Calculated properties

| Formula | Symmetry | Method | Remark | Formation energy [eV per atom] |
|---|---|---|---|---|
| MnFe2Ni9 | P4/mmm | DFT (PBE) | doubtful: it includes the strain energy of another functional's geometry | -0.10 |
| Ba5Ta2Nb2O15 | P-3m1 | SevenNet-l3i5+D3(BJ) (machine-learned potential) | - | -3.01 |